DFT results

Within r²SCAN, PtSr$_{3}$KO$_{6}$ (space group R-3c) is found to have a plasma frequency of 0.89 eV, a rms Fermi velocity of 1.15 ×10⁵ m/s, a resistivity times mean free path of 76.2 ×10⁻¹⁶ Ω m², a lowest plasma frequency of 0.79 eV, a highest plasma frequency of 0.93 eV and a resistivity times mean free path along best axis of 68.6 ×10⁻¹⁶ Ω m².

C16H12O5Zn (space group P2/c) was studied in r2SCAN+rVV10, where its volume equals 9.6 Å³ per atom.

Mg5Rh4Ir (space group P4/mmm) was studied in r²SCAN, where its mean Bader charge (Mg) equals 1.59 e, its mean Bader charge (Rh) equals -1.55 e and its mean Bader charge (Ir) equals -1.75 e.

Within r²SCAN, CrTaZr (space group Imma) is found to have a nearest neighbours (Cr–Cr) of 2.64 Å, a nearest neighbours (Ta–Cr) of 2.68 Å and a nearest neighbours (Zr–Cr) of 3.12 Å.